First-principles data

- Ni2InSb in Pmma, no. 51, -2% uniaxial strain along [001]: PBE average volume per atom 17.5 Å^3/atom
- Cd2ZnS3 in I-4m2, no. 119, -1.5% biaxial strain in the (001) plane: Stillinger-Weber (force field) average volume per atom 22.6 Å^3/atom